tetragonal MnIn₃Br₅ (space group No. 140)
functional: r2SCAN+U+rVV10
ΔE_f: -0.87 eV/atom

tetragonal AgAu₅Si (space group No. 123)
functional: r²SCAN
ΔE_f: -0.04 eV/atom

orthorhombic ZrPd₂Pt₅ (space group No. 69)
functional: r²SCAN
ΔE_f: -0.56 eV/atom

triclinic C₂H₉B₃Cl₂N₄ (space group No. 2)
functional: r2SCAN+rVV10
ΔE_f: -0.64 eV/atom

orthorhombic TlCdCrF₆ (space group No. 74)
functional: r2SCAN+U
ΔE_f: -2.62 eV/atom

MgRuSn2 (space group Cmcm)
functional: r²SCAN
ΔE_f: -0.19 eV/atom

triclinic CdICl₂ (space group No. 2)
functional: r2SCAN+rVV10
ΔE_f: -1.01 eV/atom

Nb2Au (space group P4/nmm)
functional: r²SCAN
ΔE_f: -0.14 eV/atom

monoclinic Cs₃ErY₂S₆ (space group No. 12)
functional: r2SCAN+rVV10
ΔE_f: -2.18 eV/atom

Mo3Cr2MnB4 (space group Amm2)
functional: r²SCAN
ΔE_f: -0.38 eV/atom

CuTeCl6 (space group C2)
functional: r2SCAN+rVV10
ΔE_f: -0.74 eV/atom

orthorhombic Rb₃PaPo₄ (space group No. 65)
functional: r2SCAN+rVV10
ΔE_f: -0.94 eV/atom

Ba2Pt12Ga7 (space group P-6)
functional: r²SCAN
ΔE_f: -0.70 eV/atom

Ag2Au3Ge (space group Cmmm)
functional: r²SCAN
ΔE_f: 0.05 eV/atom

Mg2Ir5AlP2 (space group P4/mbm)
functional: r²SCAN
ΔE_f: -0.60 eV/atom

hexagonal VMo₃Se₈ (space group No. 187)
functional: r2SCAN+rVV10
ΔE_f: -0.78 eV/atom

monoclinic MoC₃OS₂Cl₇ (space group No. 7)
functional: r2SCAN+U+rVV10
ΔE_f: -0.51 eV/atom

monoclinic Ba₄TbPd₃O₁₂ (space group No. 12)
functional: r²SCAN
ΔE_f: -2.03 eV/atom

BaPtSb (space group P-6m2)
functional: r2SCAN+rVV10
ΔE_f: -1.07 eV/atom

Tl3W2Cl9 (space group P63/mmc)
functional: r2SCAN+U+rVV10
ΔE_f: -1.15 eV/atom

tetragonal MnAuZn (space group No. 107)
functional: r²SCAN
ΔE_f: -0.24 eV/atom

hexagonal Ba₃Ca₂(PO₄)₃F (space group No. 176)
functional: r²SCAN
ΔE_f: -3.21 eV/atom

Ca2RhPt3Al4 (space group P-4m2)
functional: r²SCAN
ΔE_f: -1.08 eV/atom

triclinic Cr₅O₂(PO₄)₂ (space group No. 2)
functional: r2SCAN+U
ΔE_f: -2.17 eV/atom

skutterudite Co₂Ge₃Te₃
functional: r²SCAN
ΔE_f: -0.15 eV/atom

trigonal RbLiUBr₆ (space group No. 163)
functional: r2SCAN+U
ΔE_f: -1.75 eV/atom

orthorhombic Fr₂CuTaS₄ (space group No. 70)
functional: r2SCAN+rVV10
ΔE_f: -1.28 eV/atom

orthorhombic CaLa₂Zn₂ (space group No. 63)
functional: r²SCAN
ΔE_f: -0.22 eV/atom

tetragonal Ta₂Ga₅ (space group No. 127)
functional: r²SCAN
ΔE_f: -0.22 eV/atom

La4RuAu3 (space group Pm)
functional: r²SCAN
ΔE_f: -0.75 eV/atom

cubic Fr₂TcF₆ (space group No. 225)
functional: r²SCAN
ΔE_f: -2.84 eV/atom

orthorhombic Sr₆In₅Sn (space group No. 65)
functional: r²SCAN
ΔE_f: -0.56 eV/atom